DFT results

We ran HSE06 on Hg substituting for Al (site 2 of 3) in In4Al3P3As4 (Cm) (1 in 9) and found that its calculated largest E_g near the Fermi energy is 1.285 eV and its calculated HOMO-LUMO gap is 0.000 eV.